Relaxed structures from a DFT study of a free-standing (110) film of 2 cation layers cut from tetragonal (P42/nmc) Hf0.5Zr0.5O2; indexed on a 3.6 × 3.6 × 5.2 Å cell, Hf and Zr in alternate planes, with 2 × (O replaced by 2 F) on each face per 26 Å² cell

They can include metastable forms, forms that only their symmetry keeps from distorting, and reference structures, such as a clean host or a free molecule. Many lattices were held, and may come from another functional. Learned potentials proposed many of the starting structures, and made any amorphous part.

A film (8 F, 2 Hf, 4 O and 2 Zr atoms), relaxed in r2SCAN+rVV10:
16
Lattice="5.0625 0 0 0 5.1806 0 0 0 19" pbc="T T F"
F 1.598 3.558 6.983
F 4.146 4.172 6.982
F 1.199 1.108 7.303
F 3.751 1.483 7.305
Hf 0.118 2.726 8.154
Zr 2.651 5.028 8.153
O 3.436 3.318 9.201
O 0.891 4.425 9.191
O 3.422 0.732 9.809
O 0.905 1.839 9.799
Zr 0.12 0.129 10.847
Hf 2.65 2.431 10.846
F 1.22 3.674 11.694
F 3.73 4.049 11.697
F 1.615 0.985 12.018
F 4.129 1.599 12.017
